Calculated properties

orthorhombic Zn2CdSe3 (#24) by GGA-PBEsol => ΔE_mix vs. P6222 ZnSe and P6222 CdSe 12.63 meV/atom
orthorhombic ZnCd2Se3 (#24) by HISS (remark: doubtful: it includes the strain energy of another functional's geometry) => ΔE_mix vs. P6222 ZnSe and P6222 CdSe 12.24 meV/atom